amorphous WO3 with 4.1 OH/nm² (model of the native oxide on W), H2 adsorbed on a full inhibitor layer of trimethoxy(propyl)silane (bound by Si(nPr)(OMe)3 + H* → SiC5H13O2* + CH4O; 2.0 per nm²), 1.46 nm² surface unit cell; transition-state theory on r²SCAN+rVV10 (remark: this method missed its lab check on layers' densities and losses; one patch of a glass that a learned potential made); log10 of the pre-exponential for desorption of the adsorbed molecule without reaction, in s⁻¹, at 250 °C 12.6; log10 of the first-order rate constant for molecular desorption in s⁻¹ at 250 °C 12.9; log10 of the first-order rate constant for molecular desorption in s⁻¹ at 350 °C 12.8; log10 of the first-order rate constant for molecular desorption in s⁻¹ at 450 °C 12.8
a-MoO3 with 4.1 OH/nm² (Mo native oxide model), H2 adsorbed on a full inhibitor layer of acetic acid (bound by AcOH + OH* → C2H3O2* + H2O; 4.1 per nm²), 1.46 nm² surface unit cell; transition-state theory on r²SCAN+rVV10 (remark: this method missed its lab check on layers' densities and losses; one patch of a glass that a learned potential made; the reference surface relaxed to a lower form); log10 of the pre-exponential for desorption of the adsorbed molecule without reaction, in s⁻¹, at 250 °C 12.7; log10 of the first-order rate constant for molecular desorption in s⁻¹ at 250 °C 12.9; log10 of the first-order rate constant for molecular desorption in s⁻¹ at 350 °C 12.9; log10 of the first-order rate constant for molecular desorption in s⁻¹ at 450 °C 12.8